* HCl-assisted oxidation of Si(OSiH3)2(SiH3)-H at its Si-H bond by H2O2 in aqueous solution (Si native oxide cluster model), 3 extra explicit H2O, preassociated etchant at 1 mol/L, concerted oxidation: ωB97M-V/C-PCM//B3LYP-D4 (remark: this method missed its lab check) Gibbs energy barrier at 25 °C (largest rise from the reactants or any minimum reached first) 132.8 kJ/mol, log10 of the Eyring rate per bond in s⁻¹ (25 °C, 1 mol/L of preassociated etchant) -10.5
* vacancy-compensated Pr-doped Hf0.5Zr0.5O2 (monoclinic, P21/c) with 18.8% Pr on cation sites and 4.69% vacancies on O sites, σ = 0, single SQS configuration, Hf13Zr13Pr6O61: DFT-r2SCAN (remark: not checked against measurements; the polar phase is strongly distorted; the monoclinic phase is strongly distorted) energy relative to the polar Pca21 phase 25.2 meV per formula unit
* shorted MIM capacitor with a wurtzite AlN(0001) dielectric and V(111) electrodes, single-domain film of 8 cation layers, sharp interfaces, bcc V electrodes strained to the film lattice: RPBE on r2SCAN+rVV10 geometries (remark: not checked against measurements; an electrode reconstructed) out-of-plane electric field in the film (negative if it opposes the polarization) -1.5 MV/cm
* the gas-phase protolysis GaF3 + CH3SH → Ga(CH3S)F2 + HF: transition-state theory with Eckart tunneling on r2SCAN-D4//ωB97X-D3(BJ) (remark: the same calculation in ωB97M-V missed its lab check on rates; overstated, as the saddle lies below the reactants) log10 of the rate constant in cm³ molecule⁻¹ s⁻¹ (100 °C, high-pressure limit) -9.4, log10 of the rate constant in cm³ molecule⁻¹ s⁻¹ (200 °C, high-pressure limit) -9.4, log10 of the rate constant in cm³ molecule⁻¹ s⁻¹ (300 °C, high-pressure limit) -9.4, log10 of the rate constant in cm³ molecule⁻¹ s⁻¹ (400 °C, high-pressure limit) -9.6
* reactant complex of the gas-phase ligand exchange Rh(C2H4)2(acac) + AlCl3 → Rh(C2H4)2Cl + Al(acac)Cl2, singlet; acac: acetylacetonate: ωB97M-V//ωB97X-D3(BJ) (remark: not checked against measurements) enthalpy at 298 K relative to the separated reactants -142.6 kJ/mol
* monoclinic HfO2 in P21/c, W on Hf's site next to interstitial H, charge 0, spin 1/2, about C1 symmetry, nucleus: W with 1 H at 1.64 Å and 7 O at 2.01 to 2.23 Å, part of the defect and with the most spin: DFT-HSE06 (remark: transition-metal guests' couplings missed their lab check; the orbital term is left out, and may be large; the isotropic part lacks core polarization; in a test radical the isotropic part was over 25% off the all-electron value) axial ¹⁸³W hyperfine coupling b (A∥ = a + 2b) -32.7 MHz
* surface-fluorinated bixbyite In2O3(111) (3.4 F_br/nm²), C atom (in C5H7O2; bonded to H and 2 C) of reacted acetylacetone (enol) (split into C5H7O2 (on In) and H (on O)), θ = 0.56 nm⁻²: HSE06 ΔSCF on r2SCAN+rVV10 geometries (remark: its lab check passed, but had no case like this; other products may be lower) core-level C 1s binding energy (from the vacuum level of the adsorbate-free surface, calibrated to one measured line) 289.55 eV
* HCOOH* → HCOO* + H* on Ru(10-15) precovered with 5.9 C2H5/nm², in-plane cell area 1.35 nm²: optB88-vdW//rev-vdW-DF2 (remark: the same calculation in rev-vdW-DF2 missed its lab check on clean surfaces' barriers; the layer rearranges into a lower form than its reference; the layer rearranges into a higher form than its reference, and a lower one may exist; the layer has a lower arrangement that the search missed; the search may have missed a lower arrangement of the layer) reverse activation barrier from the separately adsorbed products 1.31 eV
* Bi interstitial in a-TaC, initially placed in the largest voids and relaxed, averaged over sites: DFT-r2SCAN (remark: a learned potential made the glass) Bader charge of Bi (at the easiest hop's saddle) -0.24 e, Bader volume of Bi (at the easiest hop's saddle) 24.1 Å³, magnetic moment of Bi (at the easiest hop's saddle) 0 μB, distance from Bi to its nearest atom (at the easiest hop's saddle) 2.47 Å
* zincblende indium monophosphide in F-43m, no. 216, Al diffusing interstitially, path: the lowest for long-range travel, charge +1: DFT-HSE06 (remark: a rival form or path lies close; the same calculation in r2SCAN missed its lab check) migration volume (positive if pressure raises the barrier) -4.9 Å³, slope of the migration barrier with tensile biaxial strain in the (001) plane 20 meV/%, slope of the migration barrier with tensile strain under uniaxial stress along [110] (minimum over orientations) -24 meV/%, slope of the migration barrier with tensile strain under uniaxial stress along [110] (maximum over orientations) 43 meV/%
* gaseous Hf(MeCp)2Me, name: methylbis(methylcyclopentadienyl)hafnium: G0W0@ωB97X-D3(BJ)//ωB97X-D3(BJ) (remark: not checked against measurements) binding energy of occupied level 19 (counted from the highest, with levels of like energy grouped) 23.8 eV, binding energy of occupied level 20 (counted from the highest, with levels of like energy grouped) 26.8 eV, binding energy of occupied level 21 (counted from the highest, with levels of like energy grouped) 38.6 eV, binding energy of occupied level 22 (counted from the highest, with levels of like energy grouped) 39.0 eV
* As vacancy near the interface of pseudomorphic Al0.25Ga0.75As on GaAs(001), d_int = 2.1 Å in Al0.25Ga0.75As (interface #1), 1NN shell: 1 Al, 3 Ga: DFT-HSE06 (remark: one site in one model; a metastable level; not converged with the cell's size; this method missed its lab check; includes rebonding) vertical level above valence band of GaAs (charge -2 to -3) 1.42 eV, relaxation energy after the vertical transition (charge -2 to -3) 0.35 eV, vertical level above valence band of GaAs (charge -3 to -2) 0.78 eV, relaxation energy after the vertical transition (charge -3 to -2) 0.29 eV, mass-weighted displacement ΔQ between the charge states (-2/-3) 3.4 amu^½ Å